First-principles data

Q: What does r2SCAN+rVV10 give for a Zn atom (in HOZn; bonded to O, and to 2 O of the surface) of the adsorbed product of the step O-ZnEt* + H2O → O-Zn(OH)* + C2H6 (earlier: ZnEt2 binds at O-H and loses Et as C2H6) on hydroxylated monoclinic HfO2(-111) surface (2.3 terminal OH/nm², 2.3 bridging OH/nm²) (coverage 0.76 × 10¹⁴ cm⁻²) (remark: the product may have lower forms)?
A: The bond length Zn-O is 1.91 Å, the shortest bond length Zn-O (to the surface) is 1.86 Å, the longest bond length Zn-O (to the surface) is 1.90 Å and the height above the adsorbate-free surface's top heavy atom is 0.4 Å.